* Cp adsorbed on Rh(111) precovered with 7.9 CO per nm², supercell area of 1.01 nm²: rev-vdW-DF2 shortest C-Rh distance (adsorbate C, surface Rh) 2.13 angstrom, r_max(C–C), adsorbate-internal bonds 1.48 angstrom